DFT results

reaction Ir(C2H4)2(Cp)* → Ir(cyclo[CCHCHCHCH])(C2H4)2* + H* on Si-terminated IrSi(011) (axes b < a < c) by harmonic transition-state theory on r2SCAN+rVV10//rev-vdW-DF2 (remark: the same calculation in rev-vdW-DF2 missed its lab check on barriers; the barrier may be far too high, as the path may not begin at the reactant's lowest pose) → log10(kf/s⁻¹) at 200 °C 0.1, log10(kf/s⁻¹) at 300 °C 2.6, log10(kf/s⁻¹) at 400 °C 4.3, log10 of the probability of reaction per surface impingement from the gas at 300 °C 0.0
zinc-blende SiGe in F-43m, Sb on Si's site next to interstitial O, an ordered alloy, charge -1, Cs symmetry, atom: the defect's O, with 2 Si as neighbours by r²SCAN → largest eigenvalue of the on-site force-constant matrix (all other atoms held fixed) 20.0 eV/Å², on-site IFC (intermediate axis, other atoms fixed) 11.7 eV/Å², minimum principal value of the onsite force-constant tensor Φii (all other atoms clamped) 3.66 eV/Å²
a-InGaZnO (In:Ga:Zn = 3:1:2), O atom (bonded to 2 In and 2 Zn; 3.40 Å from the defect) at interstitial H (charge +1; as a hydroxyl; nearest metals Zn at 2.4 Å, Zn at 2.5 Å, Zn at 2.7 Å, Zn at 2.8 Å and Ga at 3.1 Å) by r²SCAN (remark: not checked against measurements; a learned potential made the glass; without the cell's charged background, about 0.2 eV higher per unit of positive charge; with the core hole its sign may differ) → initial-state ΔBE(O 1s) vs. the O mean in the defect-free film 0.15 eV, initial-state oxygen 1s core-electron binding energy minus that of the same atom without the defect -0.18 eV
α-cristobalite SiO2(101) slab bearing 4.9 single silanols (≡Si-OH) per square nanometer of surface, band of the O-H stretch of hydrogen-bonded OH bonded to Si (one mode per cell) at the reacting site before the step O-Ru(C5H5)* + H2O → O-Ru(OH)* + CpH (earlier: RuCp2 binds at O-H and loses Cp as CpH), cell area 1.6 nm² by r2SCAN+rVV10 (remark: such values missed their lab check in r2SCAN+rVV10) → harmonic vibrational wavenumber ν̃ 3530 cm^-1, harmonic freq. (deuterated, H → D) 2574 cm^-1
cuprite cuprous oxide, hydrogen–vacancy complex (H_i–Va_O), charge -1, C2v symmetry, local vibrational mode: the 2nd highest of 2 by PBEsol at r2SCAN's lattice → harmonic mode frequency ω (72-site supercell, Brillouin zone sampled at one point) 1055 cm^-1
a single Al adatom on Ta(110) under 3% of biaxial tension by GGA-PBEsol (remark: not checked against measurements) → minimum activation energy for surface diffusion by hopping 0.496 eV
ruthenium dioxide in P4_2/mnm, tetragonal, decohesion between adjacent (001) planes, rutile phase, mixed Ru/O termination on both faces, cut through a 1.55 Å interlayer gap by PBEsol on rescaled r2SCAN geometries (remark: not checked against measurements) → Griffith work of fracture after relaxation in a 1×1 in-plane cell (both fracture surfaces together) 3.92 J/m^2
gas-phase formation of SnCl4 and CH4 from Sn(CH3)Cl3 and HCl by protonolysis by r2SCAN-D4//ωB97X-D3(BJ) (remark: the same calculation in ωB97M-V missed its lab check on activation energies) → singlet TS enthalpy relative to isolated reactants (T = 298 K) 121.9 kJ/mol